1. bare WC(0001), ending in W, ordered monolayer of the thiol C10H5F17S (R-SH → RS* + ½ H2, R = 1H,1H,2H,2H-perfluorodecyl), grafting density 3.42 molecules/nm², 1 per simulation cell: BEEF-vdW on rev-vdW-DF2 geometries (remark: this kind of calculation missed its lab check; such changes were mostly too negative) coating-induced work function change -0.61 eV
2. layered perovskite Sr4Ti3O10 (Ruddlesden-Popper type) with Hf occupying 2 of the Ti sites in every 2 formula units, lowest-energy configuration found, zero stress, SG P21/c, ideal RP axes a ≤ b, single-domain, 0 K, strain held fixed: DFT (PBEsol) (remark: the same calculation in r2SCAN+rVV10 missed its lab check; the Ruddlesden-Popper cell can't hold tilts that may lower it; functionals disagree over twofold along one direction) avg. static dielectric constant κ 71.3, static κ along the a axis 93.4, zero-frequency dielectric constant for E ∥ b 93.4, static dielectric constant along c 27.0
3. β-N4Si3, silicon-on-nitrogen antisite defect next to magnesium on the silicon site, N site with Si coordination number 3 and average bond distance 1.74 Å, supercell moment 0 μB for charge -1, 1 μB for charge -2, metastable atomic arrangement for charge -1: HISS (remark: such values missed their lab check) reorganisation energy λ for q = -1, starting at the q = -2 equilibrium geometry 1.14 eV, Huang–Rhys factor for lattice relaxation after the charge-state change -2 → -1, evaluated in charge state -1 27, effective phonon frequency ħΩ for charge state -1 in the -1/-2 configuration coordinate diagram 36 meV, reorganisation energy λ for q = -2, starting at the q = -1 equilibrium geometry 1.70 eV, Huang–Rhys factor for lattice relaxation after the charge-state change -1 → -2, evaluated in charge state -2 45, effective phonon frequency ħΩ for charge state -2 in the -1/-2 configuration coordinate diagram 34 meV
4. HfZrO4 (Pc), La on Zr's site next to a vacancy of O, on the O site with 1 Hf + 2 Zr neighbours at a mean 2.11 Å, net spin 0 μB at charge -1 and 1 μB at charge -2: HISS + one-dimensional multiphonon theory with HSE06 coupling (remark: one charge is never the lowest (negative U); such values missed their lab check badly, and real capture can be far faster) direct multiphonon-emission cross section for conduction-band electron capture at room temperature, q = -1 1.4e-17 cm²
5. amorphous In-Ga oxide (In:Ga = 3:1), O atom (bonded to 2 In and 1 Ga; 3.01 Å from the defect) at an O vacancy with one H 2.6 Å away (charge -1; as H on metal; the missing O was bonded to 3 In; the metals nearest to the vacant site are In at 1.6 Å, In at 2.2 Å, In at 2.5 Å, In at 2.8 Å and Ga at 3.0 Å): HSE06 on r2SCAN geometries (remark: such values missed their lab check; a learned potential made the glass; it may ionize in a larger cell; metals trap two of the electrons, and in HSE06 such forms are almost never as stable as charge +1) nuclear quadrupole coupling constant C_Q of ¹⁷O 4.86 MHz
6. non-crystalline In–Ga–Zn oxide with [In]:[Ga]:[Zn] = 2:1:2, O atom (bonded to 1 Ga and 3 Zn; 3.43 Å from the defect) at an O vacancy (charge +2; the missing O was bonded to 1 In, 1 Ga and 2 Zn; nearest metals Ga at 2.1 Å, Zn at 2.4 Å, In at 2.6 Å, Zn at 2.8 Å and In at 3.1 Å): HSE06 on r2SCAN geometries (remark: such values missed their lab check; a learned potential made the glass; includes a lasting rearrangement of the glass) nuclear quadrupole coupling constant C_Q of ¹⁷O 1.72 MHz
7. Ge4SSe3 (P-1, triclinic), tin on the selenium site, ordered-alloy cell, site 2i, Ge coordination number 3, mean interatomic distance to these Ge atoms 2.57 Å: DD-RSH-CAM closest tin–germanium distance, charge state -1 2.70 Å, off-center displacement of Sn (charge state -1) 0.14 Å, closest tin–germanium distance, charge state -2 2.69 Å, off-center displacement of Sn (charge state -2) 0.06 Å
8. the reaction Ti(N(CH3)2)2* → Ti(CH3NCH2)(N(CH3)2)* + H* on Si/Ti-terminated Ti5Si3(0001): optB88-vdW//rev-vdW-DF2 (remark: the same calculation in rev-vdW-DF2 missed its lab check; the program warned about an electronic state) activation energy from the adsorbed reactant 0.04 eV
9. Te at the coincidence interface of Cu(111) with β-Si3N4(0001), one solute atom per 0.50 nm², matched at 9:1 surface cells, rotated by 0°, Si3N4 strained by -0.3% and -0.3%: DFT (PBEsol) (remark: the same calculation in r2SCAN missed its lab check; an idealized interface, with no sites tried inside the Si3N4; the conductor would break within itself first; the fracture surfaces are metastable) Rice-Wang ΔW_sep per solute, solute retained on the cleaved Cu surface (< 0 embrittling) -2.01 eV
10. hydroxyl-terminated α-Al2O3(0001) (15.3 μ-OH/nm²), band of the skeletal bend at CH bonded to two C (the 3rd highest in wavenumber of 4 such; one mode per cell) at the reacting site after the step O-H* + SiPh(OMe)3 → O-SiPh(OMe)2* + MeOH, lateral cell size 1.4 nm²: DFT (PBEsol) (remark: such values missed their lab check in r2SCAN+rVV10; the product may have lower forms) ν̃_harm 608 cm^-1
11. Ge dangling bond (backed by two Si and one Ge) with added SH near the interface of SiO2 on relaxed Si0.5Ge0.5(001), 0.9 angstroms inside the Si0.5Ge0.5 from interface 1: HSE06 hybrid DFT (remark: one site in one model) spin-only total magnetic moment of the supercell, charge state 0 0.00 μ_B
12. clean, distorted cubic TaN(100) surface, surface Ta atom (bonded to 5 N, and to Cl of the adsorbate; 0.6 Å below the adsorbate-free surface's top heavy atom; one of 5 alike) beside intact adsorbed Si2Cl6, surface concentration Γ = 0.65 nm⁻²: PBEsol ΔSCF on r2SCAN+rVV10 geometries (remark: its lab check passed, but had no case like this; the thin slab distorts; the surface is metastable, as it has a lower form; partly dissociated, with a bond stretched by over 18%; the slab is probably too thin, so it may be 0.4 eV off) Ta 4f7/2 relative binding energy (substrate line set to zero) -0.08 eV
13. amorphous oxide of In and Zn in the atomic ratio 1:5, In atom (bonded to 5 O; 2.87 Å from the defect) at an O vacancy holding one H (charge +1; as H on metal; the missing O was bonded to 2 In and 2 Zn; nearest metals Zn at 2.0 Å, Zn at 2.0 Å, In at 2.2 Å, In at 2.9 Å and Zn at 3.2 Å): r2SCAN meta-GGA (remark: not checked against measurements; a learned potential made the glass; without the cell's charged background, about 0.2 eV higher per unit of positive charge; with the core hole its sign may differ) initial-state In 1s core-level shift (CLS) from the mean In binding energy in the defect-free film 0.40 eV, initial-state In 1s core-level binding energy shift relative to the same atom in the defect-free structure 0.08 eV
14. EtCp(ads) → cyclo[C(CH2CH2)CHCHCHCH](ads) + H(ads) on Ir(100): harmonic transition-state theory on RPBE//rev-vdW-DF2 lg(k_fwd/s⁻¹) at 200 °C 5.0, lg(k_fwd/s⁻¹) at 300 °C 6.2, lg(k_fwd/s⁻¹) at 400 °C 7.0, base-10 logarithm of the per-site reverse rate constant in s⁻¹ at 300 °C and unit coverages 5.3
15. HF2⁻-mediated breaking of the Si–H bond of SiH(NH2)2–H in water (cluster model for H-rich nitride or polysilazane), 3 extra explicit H2O, [etchant] = 1 M, associative pathway: r2SCAN-D4/SMD//B3LYP-D4 (remark: this method missed its lab check; the change with temperature is unreliable; probably overstates the barrier, as another protonated group would leave first) log10 of the per-bond transition state theory rate in s⁻¹ at 80 °C in 1 M etchant 0.4
16. rupture of the Si–N linkage of SiF3–NHSiH3 (a molecular model of silicon nitride) on reaction with the F⁻ ion in water, microsolvated by 4 extra waters, 1 mol/L etchant, associative route, not the most favorable path found: ωB97M-V/SMD//B3LYP-D4 (remark: this method missed its lab check; ωB97M-V's Si-N barriers are far below those from measured etch rates) maximum Gibbs energy rise from the reactants or any minimum to a later transition state at 25 °C 48.0 kJ mol⁻¹